Computed values

Calculations on Au2P2SeS3 (P1) with rev-vdW-DF2 (remark: doubtful: it includes the strain energy of another functional's geometry) yield a ΔH_mix relative to AuPS2 (Cm) and AuPSe2 (Cm) of 10.48 meV atom⁻¹.